First-principles data

tetragonal MgMnSn [P4/nmm]
functional: r²SCAN
computed band gap Eg: 0.00 eV